DFT results

## 4H-SiC (P63mc), Cu on C's site, 4H polytype, quasi-cubic (k) C site, neutral, 3 unpaired electrons, averaged over directions
r2SCAN + T-matrix and Boltzmann transport results
remark: this method missed its lab check; leaves out scattering by the defect's spin or reorientation; rough, as it's largely extrapolated to long waves
κ_L at room temperature with 1 × 10²¹ defects/cm³: 66.7 W m⁻¹ K⁻¹

## zinc-blende aluminum monophosphide, Co_{Al}, q = -1, S = 3/2, without phonon–carrier scattering, n_def = 1×10²⁰ cm⁻³
r2SCAN + T-matrix and Boltzmann transport results
remark: this method missed its lab check on dopants that give free carriers; the defect's scattering is probably a little low; leaves out scattering by the defect's spin or reorientation
lattice thermal conductivity at room temperature with defect scattering from force-constant changes only: 93.9 W m⁻¹ K⁻¹

## diamond cubic Si (Fd-3m), interstitial N, charge +1, no free-carrier scattering, 1e20 defects/cm³
PBEsol (partly with r2SCAN force constants) + T-matrix and Boltzmann transport results
remark: the same calculation in r2SCAN missed its lab check on dopants that give free carriers; from a small supercell, whose images affect the defect strongly; rough, as an atom is too loosely held to be harmonic
LTC at room temperature with the defect modelled as massless and altering only the interatomic force constants: 58.4 W m⁻¹ K⁻¹

## sapphire (aluminum(III) oxide), directionally averaged
PBEsol (partly with r2SCAN force constants) + Boltzmann transport (3- and 4-phonon scattering) results
remark: not checked against measurements
isotopically pure lattice thermal conductivity at room temperature: 36.5 W m⁻¹ K⁻¹

## c-boron nitride, Ge_{B}, charge state +1, free-carrier scattering neglected
r2SCAN + T-matrix and Boltzmann transport results
remark: this method missed its lab check on dopants that give free carriers; the defect's scattering is probably a little low
κ_L at room temperature with 1 × 10¹⁷ defects/cm³: 810 W m⁻¹ K⁻¹
phonon thermal conductivity at room temperature and a defect density of 1 × 10¹⁸ cm⁻³: 781 W m⁻¹ K⁻¹
phononic thermal conductivity at room temperature with 1 × 10¹⁹ defects per cubic centimetre: 644 W m⁻¹ K⁻¹
k_ph (300 K, defect conc. 1e20 cm⁻³): 348 W m⁻¹ K⁻¹
κ_L at room temperature with 1 × 10²¹ defects/cm³: 110 W m⁻¹ K⁻¹

## GaAs (gallium monoarsenide), Ni_{Ga}, q = -1, S = 2/2, without phonon–carrier scattering, n_def = 1×10²⁰ cm⁻³
r2SCAN + T-matrix and Boltzmann transport results
remark: this method missed its lab check on dopants that give free carriers; leaves out scattering by the defect's spin or reorientation
κ_L (300 K, defect mass perturbation only): 42.0 W m⁻¹ K⁻¹

## C (Fd-3m), N on C's site, charge -1, no free-carrier scattering, 1e20 defects/cm³
PBEsol (partly with r2SCAN force constants) + T-matrix and Boltzmann transport results
remark: the same calculation in r2SCAN missed its lab check on dopants that give free carriers; from a small supercell, whose images affect the defect strongly
k_L (T = 300 K, boundary scattering length 20 nm): 68.3 W m⁻¹ K⁻¹
k_L (T = 300 K, boundary scattering length 100 nm): 202 W m⁻¹ K⁻¹
k_L (T = 300 K, boundary scattering length 1000 nm): 468 W m⁻¹ K⁻¹

## alpha-Ga2O3 (R-3c), Ge on Ga's site, charge +1, no free-carrier scattering, 1e20 defects/cm³
r2SCAN + T-matrix and Boltzmann transport results
remark: this method missed its lab check on dopants that give free carriers; the defect's scattering is probably a little low
phonon thermal conductivity normal to the c-axis at room temperature: 15.8 W m⁻¹ K⁻¹
lattice thermal conductivity along the c axis at room temperature: 16.7 W m⁻¹ K⁻¹

## AlSb (F-43m), Ge on Sb's site, charge -1, no free-carrier scattering, 1e20 defects/cm³
HSE06 (partly with r2SCAN force constants) + T-matrix and Boltzmann transport results
remark: the same calculation in r2SCAN missed its lab check on dopants that give free carriers; the defect's scattering is probably a little low
k_L (T = 300 K, boundary scattering length 20 nm): 5.68 W m⁻¹ K⁻¹
k_L (T = 300 K, boundary scattering length 100 nm): 14.4 W m⁻¹ K⁻¹
k_L (T = 300 K, boundary scattering length 1000 nm): 29.8 W m⁻¹ K⁻¹

## GaP (gallium monophosphide), Hf_{Ga}, N_defect = 1e20 cm^-3, charge state +1, free-carrier scattering omitted
r2SCAN + T-matrix and Boltzmann transport results
remark: this method missed its lab check on dopants that give free carriers; the defect's scattering is probably a little low
lattice thermal conductivity at room temperature with defect scattering from force-constant changes only: 46.7 W m⁻¹ K⁻¹

## InAs (indium monoarsenide), Y_{In}, neutral defects at 1e20 cm⁻³
HSE06 (partly with r2SCAN force constants) + T-matrix and Boltzmann transport results
remark: the same calculation in r2SCAN missed its lab check
k_L (T = 300 K, boundary scattering length 20 nm): 2.92 W m⁻¹ K⁻¹
k_L (T = 300 K, boundary scattering length 100 nm): 5.71 W m⁻¹ K⁻¹
k_L (T = 300 K, boundary scattering length 1000 nm): 10.0 W m⁻¹ K⁻¹

## monoclinic hafnium(IV) oxide, H_{i}, direction-averaged, q = +1, n_def = 1e20 cm⁻³, carrier-phonon scattering not included
r2SCAN + T-matrix and Boltzmann transport results
remark: this method missed its lab check on dopants that give free carriers; the defect's scattering is probably a little low; the host's anharmonic force constants fit less well than usual
LTC at room temperature with the defect modelled as massless and altering only the interatomic force constants: 12.5 W m⁻¹ K⁻¹

## cassiterite (tin(IV) oxide), Pt_{Sn}, direction-averaged, at a neutral defect density of 1e20 cm^-3
PBEsol (partly with r2SCAN force constants) + T-matrix and Boltzmann transport results
remark: the same calculation in r2SCAN missed its lab check
κ_L (300 K, defect mass perturbation only): 33.7 W m⁻¹ K⁻¹
lattice thermal conductivity at room temperature with defect scattering from force-constant changes only: 34.5 W m⁻¹ K⁻¹

## ZnInGaO4 (IGZO) (R3m, no. 160), Nb_{Ga}, orientationally averaged, ordered configuration, 1×10²⁰ cm⁻³ defects in the +2 charge state, without scattering by free carriers
r2SCAN + T-matrix and Boltzmann transport results
remark: this method missed its lab check on dopants that give free carriers; the real, disordered material conducts heat much less well
κ_L (300 K, defect mass perturbation only): 24.5 W m⁻¹ K⁻¹

## InP (indium monophosphide), Fe_{In}, charge state 0, 5 unpaired spins, defect concentration 1e20 cm⁻³
PBEsol (partly with r2SCAN force constants) + T-matrix and Boltzmann transport results
remark: the same calculation in r2SCAN missed its lab check; leaves out scattering by the defect's spin or reorientation
k_L (T = 300 K, boundary scattering length 20 nm): 3.64 W m⁻¹ K⁻¹
k_L (T = 300 K, boundary scattering length 100 nm): 8.13 W m⁻¹ K⁻¹
k_L (T = 300 K, boundary scattering length 1000 nm): 17.2 W m⁻¹ K⁻¹

## argutite (germanium(IV) oxide), oxygen vacancies, direction-averaged, q = +2, n_def = 1e20 cm⁻³, carrier-phonon scattering not included
r2SCAN + T-matrix and Boltzmann transport results
remark: this method missed its lab check on dopants that give free carriers; the defect's scattering is probably a little low; a lower structure may have been missed; this charge state may not be the stable one
k_L (T = 300 K, boundary scattering length 20 nm): 13.2 W m⁻¹ K⁻¹
k_L (T = 300 K, boundary scattering length 100 nm): 22.4 W m⁻¹ K⁻¹
k_L (T = 300 K, boundary scattering length 1000 nm): 33.6 W m⁻¹ K⁻¹